crystal	space group	functional	ΔEf [eV per atom]
Co2Ni2Mo3Ta	Fmm2	GGA-PBEsol	-0.07
Cu3Mg	Pm-3m	optB86b-vdW	-0.06